First-principles data

Within r2SCAN, the (0001) surface of Li7NbO6 [R3] (remark: on the second side of (0001), C next to Li, H to Li and O) is found to have a r2SCAN activation energy for dissociation of adsorbed CH4 of 1.10 eV, a kinetic barrier to dissociative adsorption of CH4 gas with the r2SCAN meta-GGA of 0.996 eV and a TS energy for CH4 bond scission calculated with the r2SCAN meta-GGA of 1.00 eV. K6 Pt1 Sb2(0001) [#166] was studied in r2SCAN (remark: on (0001), C next to K, H to K and Sb), where its r2SCAN activation energy for dissociation of adsorbed CH4 equals 1.57 eV, its kinetic barrier to dissociative adsorption of CH4 gas with the r2SCAN meta-GGA equals 1.488 eV and its TS energy for CH4 bond scission calculated with the r2SCAN meta-GGA equals 1.49 eV. Within r2SCAN, the (11-20) surface of CuPt-ordered GaAlAs2 [R3m] (remark: on (11−20), C next to Al, H to As) is found to have a r2SCAN activation energy for dissociation of adsorbed CH4 of 1.49 eV, a kinetic barrier to dissociative adsorption of CH4 gas with the r2SCAN meta-GGA of 1.398 eV, a final-state energy for CH4 dissociation onto adjacent sites (r2SCAN) of 0.04 eV and a TS energy for CH4 bond scission calculated with the r2SCAN meta-GGA of 1.40 eV. chalcopyrite zinc tin arsenide(110) was studied in r2SCAN (remark: on (110), C next to Sn, H to As), where its r2SCAN activation energy for dissociation of adsorbed CH4 equals 1.49 eV, its kinetic barrier to dissociative adsorption of CH4 gas with the r2SCAN meta-GGA equals 1.402 eV, its final-state energy for CH4 dissociation onto adjacent sites (r2SCAN) equals -0.21 eV and its TS energy for CH4 bond scission calculated with the r2SCAN meta-GGA equals 1.40 eV. Within r2SCAN, the (100) surface plane of Nb2O3 (niobium(III) oxide) [#15] (remark: on (100), C next to Nb, H to O) is found to have a r2SCAN activation energy for dissociation of adsorbed CH4 of 1.30 eV, a kinetic barrier to dissociative adsorption of CH4 gas with the r2SCAN meta-GGA of 1.076 eV, a final-state energy for CH4 dissociation onto adjacent sites (r2SCAN) of 0.70 eV and a TS energy for CH4 bond scission calculated with the r2SCAN meta-GGA of 1.08 eV. Within r2SCAN, Ga1 Sr3 Zn3(20-1) [#12] (remark: on (20−1), C next to Sr, H to Sr and Zn) is found to have a r2SCAN activation energy for dissociation of adsorbed CH4 of 1.31 eV, a kinetic barrier to dissociative adsorption of CH4 gas with the r2SCAN meta-GGA of 1.189 eV, a final-state energy for CH4 dissociation onto adjacent sites (r2SCAN) of -0.02 eV and a TS energy for CH4 bond scission calculated with the r2SCAN meta-GGA of 1.19 eV.